Q: What does r2SCAN+rVV10//rev-vdW-DF2 give for BH2N(C(CH3)(NCH3))(CH3)* → BHN(C(CH3)(NCH3))(CH3)* + H* on the Rh(111) surface (remark: the same calculation in rev-vdW-DF2 missed its lab check; the slab's lower magnetic state isn't used)?
A: The activation barrier relative to the adsorbed reactant is 0.04 eV and the apparent activation energy relative to the gas-phase reactant is -3.37 eV.

Q: What does r2SCAN+rVV10//rev-vdW-DF2 give for the reaction Mo(CH3C(O)CC(CH3)O)(acac)2* → Mo(acac)2* + CH3C(O)CC(CH3)O* on Mo(110) (acac: acetylacetonate) (remark: the same calculation in rev-vdW-DF2 missed its lab check)?
A: The activation barrier relative to the adsorbed reactant is 0.68 eV.